crystal & space group & theory & total energy with respect to the C2/m configuration with 44% unlike-atom pairs [meV per atom] \\
\hline
Sc2AlN3 & Immm & PET-OMAD-S+D3(BJ) (machine-learned potential) & 20.95 \\
Sc2InN3 & P-3m1 & PBE & -5.281 \\